Calculated properties

* Nb5Fe (P4/mmm): DFT-PBEsol lattice constant a 3.195 Å, lattice constant c 9.583 Å
* ZrTiS4, Hf substitutional on Zr in a sheet, 1 in 6: DFT-r2SCAN lattice constant a 3.560 Å, lattice constant b 6.167 Å, height between the outermost atoms 2.881 Å, mean distance from the doped site to its 6 nearest neighbours 2.524 Å, change in area per atom -0.249 %
* Sb4STe5 (Cm): HSE06+D3 lattice constant a 20.66 Å, lattice constant b 4.196 Å, lattice constant c 7.263 Å, density 6.152 g/cm³, mean distance to the nearest neighbour 2.863 Å, β of the conventional cell 97.29 °
* CaAu10Cu2 (P-1): DFT-r2SCAN lattice constant a 5.381 Å, lattice constant b 6.970 Å, lattice constant c 7.279 Å
* MgPd2Ga (P4/mmm): DFT-r2SCAN lattice constant a 4.207 Å, lattice constant c 3.372 Å
* CdMg2S3 (Cm): DFT-PBEsol lattice constant a 7.030 Å, lattice constant b 4.060 Å, lattice constant c 10.06 Å, density 3.060 g/cm³, mean distance to the nearest neighbour 2.459 Å, mean distance from Mg to its 4 nearest neighbours 2.453 Å
* In2Ge2O7 (Fd-3m), Sr substituting for In, 1 in 8: DFT-r2SCAN lattice constant a 9.799 Å, mean distance from the doped site to its 2 nearest neighbours 2.362 Å, change in volume per atom 1.884 %
* CaCrF5 (C2/m): DFT-r2SCAN lattice constant a 7.551 Å, lattice constant b 8.158 Å, lattice constant c 7.554 Å